Computed values

formula & system & method & remark & maximum total EI cross section [Å²] \\
\hline
gaseous SiH2(NEtMe) & name: (ethylmethylamido)dihydridosilicon & binary-encounter-Bethe (BEB) theory on G0W0 levels//ωB97X-D3(BJ) & this method missed its lab check & 15.7 \\